Simulation summary

We ran r²SCAN on an O atom (bonded to 3 Ga; 2.87 Å from the defect) at interstitial H (charge +1; as a hydroxyl; nearest metals Ga at 2.6 Å, In at 2.6 Å, Ga at 2.7 Å, In at 2.8 Å and In at 3.0 Å) in a-InGaZnO (In:Ga:Zn = 2:3:1) (remark: such values missed their lab check; a learned potential made the glass) and found that its ¹⁷O quadrupolar coupling constant C_Q is 4.74 MHz and its electric-field-gradient (EFG) asymmetry η is 0.73.
We ran r²SCAN on an O atom (bonded to 1 In, 1 Ga and 1 Zn; to 1 In, 1 Ga and 2 Zn without the defect; 2.83 Å from the defect) at an O vacancy (charge +2; the missing O was bonded to 3 In and 1 Zn; nearest metals In at 2.2 Å, In at 2.4 Å, Zn at 2.5 Å, In at 2.5 Å and Zn at 3.1 Å) in amorphous InGaZnO₄ (a-InGaZnO₄) (remark: such values missed their lab check; a learned potential made the glass) and found that its ¹⁷O quadrupolar coupling constant C_Q is 4.65 MHz and its electric-field-gradient (EFG) asymmetry η is 0.27.
We ran r²SCAN on an O atom (bonded to 1 In and 3 Zn; 3.90 Å from the defect) at an O vacancy (charge +2; the missing O was bonded to 1 In, 1 Ga and 2 Zn; nearest metals Zn at 1.9 Å, Ga at 2.0 Å, In at 2.0 Å, Zn at 2.7 Å and Zn at 3.7 Å) in a-InGaZnO (In:Ga:Zn = 2:1:1) (remark: such values missed their lab check; a learned potential made the glass; includes a lasting rearrangement of the glass) and found that its ¹⁷O quadrupolar coupling constant C_Q is -2.01 MHz and its electric-field-gradient (EFG) asymmetry η is 0.75.
We ran r²SCAN on an O atom (bonded to 2 In and 2 Zn; 2.84 Å from the defect) at an O vacancy holding one H (charge +1; as H on metal; the missing O was bonded to 4 Zn; nearest metals Zn at 1.7 Å, Zn at 2.0 Å, Zn at 2.4 Å, Zn at 2.6 Å and Zn at 3.4 Å) in amorphous InZnO_x (In/Zn = 1/3) (remark: such values missed their lab check; a learned potential made the glass; includes a lasting rearrangement of the glass) and found that its ¹⁷O quadrupolar coupling constant C_Q is -2.87 MHz and its electric-field-gradient (EFG) asymmetry η is 0.25.
When an O atom (neighbours Ga at 1.90 Å (which has 5 O), In at 2.06 Å (4 O), In at 2.18 Å (6 O); 2.57 Å from the defect) at interstitial H (charge -1; as H on metal; nearest metals Zn at 1.7 Å, In at 2.0 Å, Zn at 3.0 Å, In at 3.0 Å and Zn at 3.5 Å) in amorphous In-Ga-Zn oxide (In:Ga:Zn = 2:1:3) is calculated with r²SCAN (remark: such values missed their lab check; a learned potential made the glass; usually not the lowest form at this charge), the ¹⁷O quadrupolar coupling constant C_Q is 4.80 MHz and the electric-field-gradient (EFG) asymmetry η is 0.64.
We ran HSE06 on r²SCAN geometries on an O atom (bonded to 2 In and 2 Zn; 3.63 Å from the defect) at interstitial H (charge -1; as H on metal; nearest metals In at 1.8 Å, In at 2.1 Å, Zn at 2.3 Å, In at 3.2 Å and In at 3.3 Å) in a-InGaZnO (In:Ga:Zn = 5:1:3) (remark: such values missed their lab check; a learned potential made the glass; usually not the lowest form at this charge; includes a lasting rearrangement of the glass; the sign means little, as η is near 1) and found that its ¹⁷O quadrupolar coupling constant C_Q is -2.56 MHz.
We ran HSE06 on r²SCAN geometries on an O atom (bonded to 3 In and 1 Zn; to 2 In and 2 Zn without the defect; 3.84 Å from the defect) at interstitial H (charge +1; as a hydroxyl; nearest metals Zn at 2.5 Å, Zn at 2.5 Å, In at 2.7 Å, In at 2.9 Å and Zn at 3.1 Å) in amorphous InZnO_x (In/Zn = 1/2) (remark: such values missed their lab check; a learned potential made the glass; includes a lasting rearrangement of the glass) and found that its ¹⁷O quadrupolar coupling constant C_Q is 3.04 MHz.
We ran HSE06 on r²SCAN geometries on an O atom (bonded to 3 In at 2.08 to 2.28 Å) in amorphous In-Ga-Zn oxide (In:Ga:Zn = 3:1:1) (defect-free, quenched sample 2) (remark: such values missed their lab check; a learned potential made the glass) and found that its ¹⁷O quadrupolar coupling constant C_Q is 4.49 MHz.
We ran HSE06 on r²SCAN geometries on an O atom (bonded to 1 In, 1 Ga and 1 Zn; 2.86 Å from the defect) at an O vacancy (charge 0; the missing O was bonded to 3 Ga; nearest metals Ga at 1.6 Å, Ga at 1.8 Å, Ga at 2.4 Å, Zn at 2.7 Å and Ga at 3.5 Å) in a-InGaZnO (In:Ga:Zn = 1:2:1) (remark: such values missed their lab check; a learned potential made the glass) and found that its ¹⁷O quadrupolar coupling constant C_Q is 6.03 MHz.
We ran HSE06 on r²SCAN geometries on an O atom (bonded to 1 In and 2 Ga; 3.31 Å from the defect) at an O vacancy (charge +2; the missing O was bonded to 2 In and 2 Ga; nearest metals Ga at 2.2 Å, In at 2.6 Å, In at 2.7 Å, Ga at 2.7 Å and Ga at 3.4 Å) in amorphous InGaO_x (In/Ga = 2/1) (remark: such values missed their lab check; a learned potential made the glass) and found that its ¹⁷O quadrupolar coupling constant C_Q is 4.23 MHz.
When an O atom (bonded to 3 Ga; 3.17 Å from the defect) at an O vacancy (charge 0; the missing O was bonded to 3 Ga; nearest metals Ga at 1.5 Å, Ga at 1.8 Å, Ga at 2.1 Å, Ga at 3.2 Å and Ga at 3.5 Å) in amorphous InGaO_x (In/Ga = 1/5) is calculated with HSE06 on r²SCAN geometries (remark: such values missed their lab check; a learned potential made the glass), the ¹⁷O quadrupolar coupling constant C_Q is 3.92 MHz.
When an O atom (bonded to 2 In and 1 Ga; 3.62 Å from the defect) at interstitial H (charge +1; as a hydroxyl; nearest metals Ga at 2.4 Å, In at 2.7 Å, Ga at 3.0 Å, Ga at 3.0 Å and In at 3.1 Å) in amorphous In-Ga oxide (In:Ga = 1:1) is calculated with LAK on r²SCAN geometries (remark: such values missed their lab check; a learned potential made the glass), the ¹⁷O quadrupolar coupling constant C_Q is 4.94 MHz.
We ran HSE06 on r²SCAN geometries on an O atom (bonded to 2 In and 2 Zn; 3.61 Å from the defect) at interstitial H (charge +1; as a hydroxyl; nearest metals Zn at 2.5 Å, Zn at 2.7 Å, Zn at 2.8 Å, In at 2.9 Å and Ga at 3.6 Å) in a-InGaZnO (In:Ga:Zn = 4:2:3) (remark: such values missed their lab check; a learned potential made the glass) and found that its ¹⁷O quadrupolar coupling constant C_Q is -3.01 MHz.
When an O atom (bonded to 1 In, 1 Ga and 2 Zn at 1.94 to 2.24 Å) in amorphous In-Ga-Zn oxide (In:Ga:Zn = 3:1:2) (defect-free, quenched sample 1) is calculated with r²SCAN (remark: such values missed their lab check; a learned potential made the glass), the ¹⁷O quadrupolar coupling constant C_Q is 2.91 MHz and the electric-field-gradient (EFG) asymmetry η is 0.20.
When an O atom (bonded to 2 In and 2 Zn; 2.95 Å from the defect) at interstitial H (charge -1; as H on metal; nearest metals Zn at 1.7 Å, In at 1.8 Å, Zn at 3.0 Å, In at 3.2 Å and In at 3.3 Å) in amorphous InZnO_x (In/Zn = 2/1) is calculated with LAK on r²SCAN geometries (remark: such values missed their lab check; a learned potential made the glass; usually not the lowest form at this charge; the sign means little, as η is near 1), the ¹⁷O quadrupolar coupling constant C_Q is -1.61 MHz.
We ran r²SCAN on an O atom (bonded to 4 In; 3.16 Å from the defect) at an O vacancy holding one H (charge +1; as H on metal; the missing O was bonded to 3 In; nearest metals In at 1.9 Å, In at 2.0 Å, In at 2.9 Å, In at 3.6 Å and In at 3.7 Å) in amorphous In₂O₃ (a-In₂O₃) (remark: such values missed their lab check; a learned potential made the glass; the sign means little, as η is near 1) and found that its ¹⁷O quadrupolar coupling constant C_Q is -2.81 MHz and its electric-field-gradient (EFG) asymmetry η is 0.90.
We ran HSE06 on r²SCAN geometries on an O atom (bonded to 2 In, 1 Ga and 1 Zn; 2.67 Å from the defect) at an O vacancy holding one H (charge -1; as H on metal; the missing O was bonded to 2 Ga and 1 Zn; nearest metals Zn at 1.7 Å, Ga at 1.8 Å, Ga at 2.6 Å, Zn at 2.9 Å and In at 3.2 Å) in a-InGaZnO (In:Ga:Zn = 2:1:2) (remark: such values missed their lab check; a learned potential made the glass; it may ionize in a larger cell; metals trap two of the electrons, and in HSE06 such forms are almost never as stable as charge +1; includes a lasting rearrangement of the glass) and found that its ¹⁷O quadrupolar coupling constant C_Q is 2.52 MHz.
We ran LAK on r²SCAN geometries on an O atom (bonded to 2 Ga and 1 Zn; 3.08 Å from the defect) at interstitial H (charge -1; as H on metal; nearest metals Zn at 1.6 Å, Zn at 1.9 Å, Ga at 2.2 Å, Ga at 3.0 Å and Ga at 3.1 Å) in amorphous GaZnO_x (Ga/Zn = 1/1) (remark: such values missed their lab check; a learned potential made the glass; usually not the lowest form at this charge) and found that its ¹⁷O quadrupolar coupling constant C_Q is 4.64 MHz.
We ran HSE06 on r²SCAN geometries on an O atom (bonded to 3 Ga; 3.02 Å from the defect) at interstitial H (charge -1; as H on metal; nearest metals Zn at 1.7 Å, Ga at 1.7 Å, Zn at 3.1 Å, Ga at 3.2 Å and Zn at 3.2 Å) in amorphous GaZnO_x (Ga/Zn = 5/1) (remark: such values missed their lab check; a learned potential made the glass; usually not the lowest form at this charge; includes a lasting rearrangement of the glass) and found that its ¹⁷O quadrupolar coupling constant C_Q is 6.52 MHz.
When an O atom (bonded to 2 In and 1 Ga at 1.85 to 2.17 Å) in amorphous InGaO_x (In/Ga = 3/1) (defect-free, quenched sample 2) is calculated with r²SCAN with semicore states (remark: such values missed their lab check; a learned potential made the glass), the ¹⁷O quadrupolar coupling constant C_Q is 5.63 MHz.
When an O atom (bonded to 1 Ga and 3 Zn at 1.82 to 2.25 Å) in a-InGaZnO (In:Ga:Zn = 1:3:6) (defect-free, quenched sample 2) is calculated with HSE06 on r²SCAN geometries (remark: such values missed their lab check; a learned potential made the glass), the ¹⁷O quadrupolar coupling constant C_Q is 3.87 MHz.
When an O atom (bonded to 4 Zn; 3.19 Å from the defect) at an O vacancy (charge 0; the missing O was bonded to 1 In, 1 Ga and 1 Zn; nearest metals Ga at 1.5 Å, Zn at 1.7 Å, In at 2.4 Å, Zn at 3.2 Å and In at 3.7 Å) in a-InGaZnO (In:Ga:Zn = 5:1:6) is calculated with LAK on r²SCAN geometries (remark: such values missed their lab check; a learned potential made the glass; the sign means little, as η is near 1), the ¹⁷O quadrupolar coupling constant C_Q is -2.43 MHz.
We ran LAK on r²SCAN geometries on an O atom (bonded to 2 Ga and 1 Zn; 3.09 Å from the defect) at an O vacancy holding one H (charge +1; as H on metal; the missing O was bonded to 3 Ga; nearest metals Ga at 1.7 Å, Ga at 1.9 Å, Ga at 2.0 Å, Zn at 3.5 Å and Zn at 3.5 Å) in a-InGaZnO (In:Ga:Zn = 1:3:2) (remark: such values missed their lab check; a learned potential made the glass) and found that its ¹⁷O quadrupolar coupling constant C_Q is 6.12 MHz.
When an O atom (bonded to 3 Ga; 2.41 Å from the defect) at an O vacancy holding one H (charge +1; as H on metal; the missing O was bonded to 4 Ga; nearest metals Ga at 1.8 Å, Ga at 2.0 Å, Ga at 2.2 Å, Ga at 2.2 Å and Ga at 3.3 Å) in amorphous InGaO_x (In/Ga = 1/2) is calculated with LAK on r²SCAN geometries (remark: such values missed their lab check; a learned potential made the glass), the ¹⁷O quadrupolar coupling constant C_Q is 4.66 MHz.